Formula	Symmetry	Functional	Remark	Result
Y2Co2Zn	Immm, No. 71	DFT (r2SCAN)	-	permittivity at 633 nm (ε1) 0.00; permittivity at 633 nm (ε2) 20
MnPd12In3	P4/mmm, No. 123	DFT (r2SCAN)	-	shear modulus 44.2 GPa; Young's modulus 122 GPa; Poisson ratio 0.37; density 11.1 g/cm³; hydrostatic bulk modulus 161 GPa; universal anisotropy index 2.1
MnAsS	Pmn2_1, No. 31	DFT (r2SCAN)	-	states at the Fermi level 0.31 per eV per atom
Tl3InAt4	I4/mmm	r2SCAN+rVV10	-	computed least direct gap 1.11 eV; computed band gap with spin-orbit coupling 0.63 eV; computed least direct gap with spin-orbit coupling 0.63 eV
SrMg3TiN4	I4_1/a, No. 88	DFT (r2SCAN)	-	mean Bader basin volume (Sr) 17.1 Å³; mean Bader basin volume (Mg) 5.3 Å³; mean Bader basin volume (Ti) 8.6 Å³; mean Bader basin volume (N) 19.7 Å³
Ba2Mg2SnSi	P4mm, No. 99	DFT (r2SCAN)	-	interband ε2 (3 eV) 16; interband ε2 (5 eV) 4.7
Sc2CrFe5B2	P4212	DFT (r2SCAN)	-	volume 12 Å³/atom
Ba3Sb2O7	I4/mmm, No. 139	DFT (r2SCAN)	-	daylight through a 10 nm film 98 %; width of hyperbolic range 0.82 eV; mean interband ε2 from 800 to 2500 nm 3.2
Rb2K2V2O7	C2/m, No. 12	DFT (r2SCAN)	-	hole mass (along b) 5.4 m_e; hole mass (normal to the bc plane) 5.7 m_e; hole mass (along c) 11 m_e
TiPd6Au5	Cmmm, No. 65	DFT (r2SCAN)	-	states at the Fermi level 0.39 per eV per atom
Li2BeSiS4	I-4, No. 82	r2SCAN shifted to the HSE06 gap	-	onset of direct absorption at 1 per μm 4.99 eV; computed onset above band gap 0.75 eV; onset of direct absorption at 10 per μm 5.40 eV; direct absorption at 589 nm 0.00 per μm; efficiency of an ideal solar cell 0.5 μm thick by direct absorption 0.0 %
CsLiRuF6	P312, No. 149	DFT (r2SCAN)	-	electron density of states mass 25 m_e; effective density of conduction states at 300 K 3.2e+21 per cm³; distance to the next conduction band of its spin 0.00 eV; distance to the conduction bottom of the other spin 1.77 eV; hole density of states mass 20 m_e; effective density of valence states at 300 K 2.2e+21 per cm³
Li2NiP2S6	P312, No. 149	hybrid DFT (HSE06)	-	computed band gap 2.8 eV
MgCo2Al9	P6/mmm, No. 191	DFT (r2SCAN)	-	absorption of a small sphere in water (400 to 700 nm) 8.8 μm²/μm³; absorption of a small sphere in water (700 to 1350 nm) 4.6 μm²/μm³
Gd2RuB6	Pbam, No. 55	DFT (r2SCAN)	metallic, and in good metals electrons carry most of the heat	bulk over shear modulus 1.12; longitudinal sound speed 7.33 km/s; transverse sound speed 4.68 km/s; mean sound speed 5.14 km/s; Debye temperature 690 K; minimum lattice thermal conductivity 1.9 W/(m K)
Fr2U2S5	Cmce	r2SCAN+rVV10	-	nearest neighbours (U–S) 2.70 Å; nearest neighbours (Fr–S) 3.50 Å